Within B3LYP, ordered In0.5Al0.375Ga0.125S0.25Se0.75 (P3m1, trigonal) is found to have a computed band gap Eg of 2.08 eV.
The (010) facet of Ta3CN2 (Amm2, orthorhombic) (slab thickness = 4.6 Å) was studied in PW91, where its computed band gap Eg equals 0.00 eV.
Within DFT-PBEsol, Ga13C2 (R-3m) is found to have a computed band gap Eg of 0.00 eV.
Hf5C2N3 (I4/mmm, tetragonal) was studied in DFT-PBEsol, where its computed band gap Eg equals 0.00 eV.